Crystal	System	Functional	Remark	Gallium-71 quadrupolar coupling C_Q [MHz]
amorphous InGaZnO4 of low density (4.75 g/cm³)	Ga atom (bonded to 4 O; 3.96 Å from the defect) at an O vacancy (charge +2; the missing O was bonded to 2 In and 1 Ga; nearest metals In at 1.9 Å, In at 2.5 Å, Ga at 2.7 Å, Ga at 3.4 Å and In at 3.8 Å)	HSE06 on r²SCAN geometries	such values missed their lab check; a learned potential made the glass	14.0